Simulation summary

compound & space group & case & theory & result \\
\hline
cubic ZnCo$_{2}$Fe & Fm-3m & - & DFT-PBEsol & C12 184.9 GPa; C44 156.9 GPa; maximum site-projected spin moment 2.623 μ_B; Hill-averaged Poisson ratio 0.321 \\
tetragonal Pd$_{2}$FeMn & I4/mmm & lattice parameters set to TiFePd$_{2}$ values & DFT-PBEsol & C12 147.2 GPa; C13 124.3 GPa; C33 230.3 GPa; C44 81.80 GPa; maximum site-projected spin moment 3.626 μ_B; Hill-averaged Poisson ratio 0.329 \\
Hf2CrIr & P4/mmm & - & DFT-PBEsol & C12 171.2 GPa; C13 136.9 GPa; C33 309.3 GPa; C44 85.63 GPa; maximum site-projected spin moment 1.009 μ_B; Hill-averaged Poisson ratio 0.337 \\
tetragonal CoMn$_{2}$Ge & P4/mmm & - & DFT-PBEsol & C12 163.2 GPa; C13 158.8 GPa; C33 318.0 GPa; C44 130.9 GPa; maximum site-projected spin moment 2.204 μ_B; element-resolved orbital moment for the most magnetic element 0.020 μ_B \\
tetragonal Ni$_{2}$MnNb & I4/mmm & lattice parameters set to MoMnNi$_{2}$ values & DFT-PBEsol & C12 250.1 GPa; C13 193.1 GPa; C33 404.3 GPa; C44 150.4 GPa; maximum site-projected spin moment 1.853 μ_B; Hill-averaged Poisson ratio 0.317 \\